First-principles data

Task: estimate the rev-vdW-DF2 with HSE06 band edges result for an interstitial platinum atom (Pt_i) in ordered Ga0.25Al0.75P in P-43m (ordered alloy, elemental reference states for all atomic chemical potentials) (remark: a lower state may be missing; not checked against measurements).
Answer: E_form (E_F at midgap) 1.51 eV and lowest-formation-energy charge state at midgap 0.00 e

Q: What does rev-vdW-DF2 with HSE06 band edges give for an interstitial boron atom (B_i) in Bi3SbTe6 in R-3m (ordered alloy, elemental reference states for all atomic chemical potentials) (remark: a lower state may be missing; not checked against measurements)?
A: The E_form (E_F at midgap) is 2.26 eV and the lowest-formation-energy charge state at midgap is 1 e.

Q: What does HSE06 hybrid DFT give for Zn on In's site in InAlP2 in P-4m2 (with the pure elements as reservoirs) (remark: not checked against measurements)?
A: The E_form (E_F at midgap) is 0.11 eV, the lowest-formation-energy charge state at midgap is -1 e, the E_f(q = 0, E_F = E_VBM) is 1.01 eV and the E_f(q = -1, E_F = E_VBM) is 1.25 eV.

Task: estimate the r2SCAN with HSE06 band edges result for Sr on B's site in BN in F-43m (with the pure elements as reservoirs) (remark: not converged with the cell's size; not checked against measurements).
Answer: E_form (E_F at midgap) 14.56 eV and lowest-formation-energy charge state at midgap -1 e

Q: What does HSE06 hybrid DFT give for a substitutional platinum impurity at the zinc site (PtZn) in ordered ZnSe0.25S0.75 in P-43m (ordered alloy, elemental reference states for all atomic chemical potentials) (remark: a hybrid suits this metal reservoir poorly; not checked against measurements)?
A: The E_form (E_F at midgap) is 2.96 eV, the lowest-formation-energy charge state at midgap is 0.00 e, the E_f(q = +1, E_F = E_VBM) is 2.28 eV, the E_f(q = 0, E_F = E_VBM) is 2.96 eV, the E_f(q = -1, E_F = E_VBM) is 4.71 eV and the E_f(q = -2, E_F = E_VBM) is 7.42 eV.

Q: What does HSE06 hybrid DFT give for a substitutional bromine impurity at the oxygen site (BrO) in tausonite (SrTiO3) (atoms exchanged with reservoirs of the pure elements) (remark: not checked against measurements)?
A: The E_form (E_F at midgap) is 3.92 eV, the lowest-formation-energy charge state at midgap is 1 e and the E_f(q = +1, E_F = E_VBM) is 2.25 eV.

Q: What does rev-vdW-DF2 with HSE06 band edges give for a substitutional hafnium impurity at the gallium site (HfGa) in ordered Ga0.875Al0.125As in F-43m (ordered alloy, 24g site, 4 As nearest neighbours at a mean 2.46 Å, elemental reservoirs) (remark: not checked against measurements)?
A: The E_form (E_F at midgap) is 0.79 eV and the lowest-formation-energy charge state at midgap is 1 e.

Task: estimate the HSE06 hybrid DFT result for a substitutional magnesium impurity at the germanium site (MgGe) in ordered GeSe0.75S0.25 in P-1 (ordered alloy, Wyckoff position 2i, coordination 1 S + 2 Se, d_avg = 2.53 Å, Δμ = 0 relative to the pure elements) (remark: not checked against measurements).
Answer: E_form (E_F at midgap) -1.77 eV, lowest-formation-energy charge state at midgap 0.00 e and E_f(q = 0, E_F = E_VBM) -1.77 eV

Task: estimate the r2SCAN with HSE06 band edges result for a substitutional cobalt impurity at the aluminum site (CoAl) in ordered In0.25Al0.75P in P-43m (ordered alloy, elemental reference states for all atomic chemical potentials) (remark: not checked against measurements).
Answer: E_form (E_F at midgap) 1.99 eV and lowest-formation-energy charge state at midgap -1 e

Task: estimate the HSE06 hybrid DFT result for a substitutional bismuth impurity at the molybdenum site (BiMo) in 2H-MoSe2 in P6_3/mmc (atoms exchanged with reservoirs of the pure elements) (remark: not converged with the cell's size; a hybrid suits this metal reservoir poorly; not checked against measurements).
Answer: E_form (E_F at midgap) 5.11 eV, lowest-formation-energy charge state at midgap -1 e and E_f(q = -1, E_F = E_VBM) 5.82 eV

Q: What does r2SCAN with HSE06 band edges give for a substitutional tin impurity at the aluminum site (SnAl) in ordered Ga0.75Al0.25P in P-43m (ordered alloy, elemental reference states for all atomic chemical potentials) (remark: not checked against measurements)?
A: The E_form (E_F at midgap) is 1.70 eV and the lowest-formation-energy charge state at midgap is 1 e.

Q: What does r2SCAN with HSE06 band edges give for a substitutional rhodium impurity at the lead site (RhPb) in tetragonal PbTiO3 in P4mm (atoms exchanged with reservoirs of the pure elements) (remark: not checked against measurements)?
A: The E_form (E_F at midgap) is 2.60 eV and the lowest-formation-energy charge state at midgap is -1 e.